BEEF-vdW on rev-vdW-DF2 geometries gives an ordered monolayer of the thiol C7H8S (R-SH → RS* + ½ H2, R = benzyl) on bare Al(111) (4.84 molecules per nm², 2 per cell) (remark: not checked against measurements; a thicker slab binds a little more weakly) a SAM formation energy per molecule vs the unfunctionalized surface and gas-phase precursor (negative if exothermic) of -1.20 eV.

optB88-vdW//rev-vdW-DF2 predicts that NH<sub>2</sub> on EtCp-precovered Ru(10-15) (1.8 EtCp/nm²) (supercell area of 1.69 nm²) (remark: the same calculation in rev-vdW-DF2 missed its lab check on clean surfaces) has a formation energy referenced to gas-phase NH<sub>3</sub> and H<sub>2</sub> of -1.11 eV.

r2SCAN ΔSCF on r2SCAN+rVV10 geometries gives a C atom (in C2H6N; bonded to 3 H and N; one of 2 alike) of reacted Sn(NMe2)4 (split into C6H18N3Sn (on Ni and Si) and C2H6N (on Si)) on pristine NiSi(010) in the Pnma setting with b as the smallest lattice parameter (at a coverage of 0.44/nm²) (remark: not checked against measurements; the thin slab distorts; the surface is metastable, as it has a lower form; other products may be lower) a Fermi-referenced carbon 1s binding energy plus the adsorbate-free surface's work function, minus the 1s binding energy of carbon bonded to 3 H and N in gaseous Sn(NMe2)4 of -0.90 eV, an initial-state ΔBE of C 1s (reference: C bonded to 3 H and N in Sn(NMe2)4 vapor, work function of the adsorbate-free surface added) of 1.12 eV and a final-state (screening) part of the C 1s shift (relative to C bonded to 3 H and N in gaseous Sn(NMe2)4, after adding the adsorbate-free surface's work function) of -2.02 eV.

RPBE//rev-vdW-DF2 predicts that the reaction Al(Me-amd)I* → AlI* + Me-amd* on Al/Cu-terminated θ-CuAl2(101) (Me-amd: N,N'-dimethylacetamidinate) has an E<sub>TS</sub> − E<sub>IS</sub>, with the adsorbed reactant as initial state of 0.93 eV.

HSE06 ΔSCF on r2SCAN+rVV10 geometries gives an Al atom (in C2H4Al; bonded to 2 C, and to 2 O of the surface) of the adsorbed product of the step O-AlEt2* → O-Al(CH2CH2)* + C2H6 (earlier: AlEt3 monomer binds at O-H and loses Et as C2H6) on SiO<sub>2</sub>(101) (α-cristobalite, single SiOH: 4.9 nm⁻²) (at a coverage of 0.61/nm²) (remark: its lab check passed, but had no case like this; its calibration, in a metal, may not carry over; the product may have lower forms) a BE(Al 2p3/2) relative to E<sub>vac</sub> of the surface prior to adsorption (single-line experimental calibration) of 79.23 eV.

r2SCAN+rVV10 predicts that a 5-atom Ni cluster on Pt(111) (lowest form found, unreacted with the surface) (remark: this method missed its lab check; the program warned about an electronic state) has a binding energy per atom relative to isolated adatoms (positive = bound) of 0.22 eV, a binding energy of one atom to the rest of the adsorbed cluster, relative to an isolated adatom (positive if bound) of 0.55 eV, a formation energy per atom with respect to bulk metal of 0.45 eV, a per-atom atomization energy of the supported cluster, to free atoms and the bare surface of 4.40 eV and an energy cost of dividing into two surface-bound clusters with 3 and 2 atoms of 0.64 eV.

r²SCAN predicts that a Ga atom (with a share of the trapped electrons; neighbours O at 1.85, 1.88 and 1.92 Å; nearest metal Ga at 2.42 Å; 2.95 Å from the defect) at interstitial H (charge -1; as a hydroxyl; nearest metals Ga at 2.4 Å, Ga at 2.5 Å, Ga at 2.8 Å, Ga at 3.0 Å and Ga at 3.0 Å) in amorphous Ga2O3 (remark: not checked against measurements; a learned potential made the glass; metals trap two of the electrons; includes a lasting rearrangement of the glass; without the cell's charged background, about 0.2 eV higher per unit of positive charge; with the core hole its sign may differ) has an initial-state Ga 1s binding energy relative to the average for gallium in the defect-free film of 0.35 eV and an initial-state Ga 1s core-level binding energy shift relative to the same atom in the defect-free structure of 0.20 eV.

r2SCAN+rVV10 gives the band of the bend of CH bonded to two C and two W (mixed with the bend of CH bonded to two C and W; C-C stretch of CH bonded to two C and W; the 2nd highest in wavenumber of 5 such; one mode per cell) at the reacting site after the step RuCp2 → Ru(C5H5)* + C5H5* on clean (110) surface of tungsten (1.1 nm² surface cell) (remark: such values missed their lab check in r2SCAN+rVV10; the product may have lower forms) a harmonic vibrational frequency of 1035 1/cm.

HSE06 predicts that a complex of a La-on-Al substitution and a Mg-on-Al substitution in α-alumina (R-3c) (charge 0, spin 1/2, about C1 symmetry, nucleus: Mg with 6 O at 1.89 to 2.27 Å, part of the defect, 2.27 Å from the atom with the most spin) (remark: the sign means little, as η is near 1) has a C<sub>Q</sub>(²⁵Mg) of 8.80 MHz and an asymmetry parameter η of 1.

r2SCAN molecular dynamics gives the recoil ejection of HfF from the surface of fluorinated monoclinic HfO2(-111), with 18.3 F per nm² (kick along the outward normal to the group HfF as a whole with ligands that it shared with its neighbours, which has 4 Hf-O, 3 Hf-F and 1 F-Hf bonds to the surface and whose Hf lies 2.72 Å below the highest atom, 1.31 nm² cell at 0 K, one trajectory after a recoil of 22.25 eV, the departing fragment being the kicked atoms with any ligands that hung on them, less any that have broken away) (remark: may be off, as the trajectory didn't conserve energy well) an upward displacement of the departing fragment at t = 247.39 fs of 6.53 Å, an upward displacement of the departing fragment at t = 285.38 fs of 7.02 Å, an upward displacement of the departing fragment at t = 327 fs of 7.52 Å and an upward displacement of the departing fragment at t = 367.49 fs of 8.03 Å.

optB86b-vdW on r2SCAN geometries predicts that an Ir-on-N substitution in TaN (tantalum nitride) (P-6m2) (remark: not checked against measurements) has a heat of solution of iridium (references: bulk Ir, N<sub>2</sub>) of 10.26 eV.

HSE06 predicts that a complex of Al on a lattice site and Ga on a lattice site in diamond-cubic germanium (Fd-3m) (spin state with total moment 1 μB for defect charge -1 and 0 μB for defect charge -2) (remark: the pair isn't bound at some charges; such values missed their lab check) has an effective phonon frequency ħΩ for charge state -1 in the -1/-2 configuration coordinate diagram of 15 meV, a Franck–Condon shift d<sub>FC</sub> in charge state -2, from the geometry of charge state -1 of 0.16 eV, a Huang-Rhys parameter for charge state -2, from the relaxed geometry of charge state -1 of 8.2, an effective phonon frequency ħΩ for charge state -2 in the -1/-2 configuration coordinate diagram of 19 meV and a PL band width W(0 K) for electron capture by the -1 state of 0.13 eV.

r²SCAN gives an O atom (bonded to 1 Ga and 3 Zn at 1.82 to 2.06 Å) in amorphous InGaZnO_x (In/Ga/Zn molar ratio 5/1/3) (pristine, quenched model 6) (remark: such values missed their lab check; a learned potential made the glass; the sign means little, as η is near 1) an electric quadrupole coupling constant C_Q of the O-17 nucleus of 1.61 MHz and an electric field gradient asymmetry parameter of 0.92.

r2SCAN+rVV10 predicts that one Mn adatom on strained Ta(110) (ε<sub>xx</sub> = ε<sub>yy</sub> = +3%) has a distance to the closest Ta atom at the energetically most favorable site of 2.64 Å, an adatom z coordinate at its ground-state site, with the clean surface's topmost atom at z = 0 of 1.94 Å, an atoms-in-molecules (AIM) charge at the lowest-energy site of -0.06 e and a size of the adatom's Hirshfeld spin moment at its lowest-energy binding site of 4.13 Bohr magnetons.

HSE06 on r2SCAN geometries gives an O atom (bonded to 1 In and 3 Zn; 3.36 Å from the defect) at interstitial H (charge +1; as a hydroxyl; nearest metals Zn at 2.4 Å, Zn at 2.5 Å, Zn at 2.5 Å, Zn at 2.6 Å and In at 2.7 Å) in a-In-Zn-O (cation ratio In:Zn = 1:5) (remark: such values missed their lab check; a learned potential made the glass) an electric quadrupole coupling constant C_Q of the O-17 nucleus of 2.33 MHz.

PBE0-D3(BJ) on r2SCAN+rVV10 geometries gives the reaction Al-N + NH3 → Al-NH2 + H-N of one molecule with one Al-N bond in Al<sub>3</sub>O<sub>3</sub>N in the amorphous state (at a 1.91 Å scissile bond chosen as representative, where the attacked aluminum has 1 O and 3 N ligands and the leaving nitrogen binds 4 Al, its other bonds at 87°, 113° and 114° to this one) (remark: the same calculation in r2SCAN+rVV10 missed its lab check on reaction energies; a learned potential made the glass; other bonds change too; the search is unsure in glasses with a metal; the attacked bond doesn't fully break) an energy of the product minus that of the free molecule plus the empty glass of 1.71 eV.

r2SCAN+rVV10 predicts that one In atom on free-standing pristine monolayer 1H-MoS2, at 4% biaxial tension (where it lands) has a net Bader charge of In of 0.74 e and a minimum In–S separation of 2.89 Å.

r2SCAN+rVV10 gives the etch step (*Si)2(*SiF)SiF + CF2(g) → (*Si)(*SiF)SiF-CF2-*Si (CF2 inserting into the Si-Si back bond) on Si(100)-(2×1):F with one F per dimer atom (cell area 1.18 nm²) (remark: so low a frequency is only rough) a TS imaginary frequency (lower bound) of 151 1/cm.

HISS predicts that Li on Ga's site next to Mg on Ga's site in wurtzite GaN (P63mc) (net spin 1 μB at charge -2 and 0 μB at charge -3) (remark: the pair isn't bound at some charges) has a mass-weighted lattice relaxation ΔQ between the -2 and -3 charge states of 1.77 amu^½ Å and a maximum displacement of any atom between the q = -2 and q = -3 geometries of 0.24 Å.

binary-encounter-Bethe (BEB) theory on G0W0 levels//ωB97X-D3(BJ) predicts that gaseous Ir(CO)2 (name: dicarbonyliridium) (remark: not checked against measurements) has a total electron-impact ionization cross section at 10 eV of 0.515 Å², a total electron-impact ionization cross section at 12 eV of 1.64 Å², a total electron-impact ionization cross section at 15 eV of 3.13 Å², a total electron-impact ionization cross section at 20 eV of 5.62 Å², a total electron-impact ionization cross section at 30 eV of 9.39 Å² and a total electron-impact ionization cross section at 50 eV of 12.4 Å².

r²SCAN gives N on O's site next to W on Hf's site in HfZrO4 (Pc) (polar orthorhombic phase, Hf and Zr in alternate (001) planes, charge +3, at a 3-fold site of O, C1 symmetry, local vibrational mode: the highest of 2, mainly a stretch of W-N) (remark: its lab check passed, but had no case like this; the structure may be metastable in r2SCAN) a harmonic frequency of 910 1/cm, a localised-mode wavenumber in the harmonic approximation for ¹⁵N rather than ¹⁴N on the defect's N site of 886 1/cm and a harmonic LVM frequency with one ¹⁶O located 1.46 Å from the defect N replaced by ¹⁸O of 908 1/cm.

r²SCAN predicts that a complex of a N-on-O substitution and a Sr-on-La substitution in A-lanthanum oxide (charge +3, at a 4-fold site of O, C1 but nearly Cs symmetry, local vibrational mode: the 2nd highest of 3, an asymmetric O-N-O stretch) has a mode kinetic energy fraction on the defect N of 0.63, a fractional contribution to the kinetic energy of the mode from one oxygen atom located 1.37 Å from the defect nitrogen of 0.22, a fractional contribution to the kinetic energy of the mode from one oxygen atom located 1.36 Å from the defect nitrogen of 0.14 and an angle of the mode eigenvector to the crystallographic c axis at the defect's nitrogen atom of 82 degrees.

HSE06 on r2SCAN geometries gives a Zn atom (bonded to 4 O; 3.25 Å from the defect) at an O vacancy holding two H (charge 0; as two H on metals; the missing O was bonded to 3 In and 1 Ga; nearest metals Ga at 1.9 Å, In at 2.3 Å, In at 2.4 Å, In at 2.8 Å and Zn at 3.3 Å) in low-density non-crystalline InGaZnO<sub>4</sub> (mass density 5.53 g/cm³) (remark: such values missed their lab check; a learned potential made the glass; includes a lasting rearrangement of the glass) a ⁶⁷Zn quadrupole coupling constant (C_Q) of 23.3 MHz.

PBEsol (partly with r2SCAN force constants) + T-matrix and Boltzmann transport predicts that Pd on C's site in 4H-SiC (P63mc) (4H polytype, hexagonal (h) C site, neutral, 1e20 defects/cm³, averaged over directions) (remark: the same calculation in r2SCAN missed its lab check; from a small supercell, whose images affect the defect strongly) has a drop in κ<sub>lat</sub> at T = 300 K of 71 % and a defect contribution to the thermal resistivity at 300 K of 5.7 m K/kW.

r2SCAN-D4//ωB97X-D3(BJ) gives gaseous CrCp(CO)(NO)⁺ (doublet, cation of: carbonyl(cyclopentadienyl)(nitrosyl)chromium) (remark: the quartet is spin-contaminated, so the true gap may differ much; a ground state's spin is unsure) an electronic energy of the S = 3/2 state relative to the S = 1/2 state of 0.14 eV.

DD-r2SCAN predicts that Sc on Hf's site in HfSiO4 (I41/amd) (net spin 1 μB at charge 0 and 0 μB at charge -1) (remark: the same atoms are lower as another defect; such values missed their lab check) has an effective phonon frequency ħΩ for charge state 0 in the 0/-1 configuration coordinate diagram of 33 meV, a Franck–Condon shift d<sub>FC</sub> in charge state -1, from the geometry of charge state 0 of 1.61 eV, a Huang-Rhys parameter for charge state -1, from the relaxed geometry of charge state 0 of 39, an effective phonon frequency ħΩ for charge state -1 in the 0/-1 configuration coordinate diagram of 37 meV and a PL band width W(0 K) for electron capture by the 0 state of 0.65 eV.

r2SCAN+rVV10 predicts that the band of the skeletal bend at CH bonded to two C (mixed with the C-C stretch of CH bonded to two C; the highest in wavenumber of 3 such; 2 modes per cell) at the reacting site after the step N-H* + SiPh(OMe)3 → N-SiPh(OMe)2* + MeOH on β-Si3N4(0001) with 6.0 NH2 and 6.0 NH per nm² (1.5 nm² cell) (remark: such values missed their lab check in r2SCAN+rVV10; the product may have lower forms) has a harmonic freq. (intensity-weighted avg.) of 1037 1/cm and an ω<sub>harm</sub> (D in place of H) of 920 1/cm.

rev-vdW-DF2 gives Al(CH3)2Cl adsorbed on Al-terminated γ-TiAl(110) precovered with 4.4 N(CH3)2 per nm² (1.37 nm² cell) a length of the longest Al-C bond within the adsorbed species of 1.96 Å and an aluminum–chlorine bond length in the adsorbate of 2.16 Å.

RPBE//rev-vdW-DF2 gives H loss from adsorbed NH<sub>3</sub> to give NH<sub>2</sub>* and H* on Ir(111) after preadsorption of 1.2 C5H5 per nm² (supercell area of 1.61 nm²) (remark: not checked against measurements) a ΔE<sub>rxn</sub> (species adsorbed separately) of 0.38 eV.

r2SCAN on HSE06 geometries gives a complex of a Ga-on-In substitution and a Mg-on-In substitution in bixbyite indium oxide (q = 0, S = 1/2, 6-fold and 6-fold coordinated In sites with mean O–In distances of 2.18 and 2.19 Å, approximate C1 symmetry) (remark: a lower, rearranged state exists) a total net spin on gallium atoms of -0.01 electrons, a total net spin on indium atoms of -0.01 electrons, a total net spin on magnesium atoms of -0.01 electrons and a total net spin on oxygen atoms of 1.03 electrons.

HSE06 on r2SCAN geometries gives an O atom (bonded to 2 Ga; to 3 Ga without the defect; 1.63 Å from the defect) at an O vacancy (charge +2; the missing O was bonded to 3 Ga; nearest metals Ga at 1.8 Å, Ga at 2.0 Å, Ga at 2.3 Å, Ga at 2.5 Å and Ga at 3.2 Å) in amorphous In-Ga oxide (In:Ga = 1:5) (remark: such values missed their lab check; a learned potential made the glass; includes a lasting rearrangement of the glass) an electric quadrupole coupling constant C_Q of the O-17 nucleus of -5.43 MHz.

r2SCAN-D4//ωB97X-D3(BJ) predicts that the e⁻ + Pt(OH)(acac) → acac⁻ + Pt(OH) DEA reaction of the free molecule (acac: acetylacetonato) (remark: not checked against measurements) has a 0 K thermochemical limit for the reaction of 0.87 eV.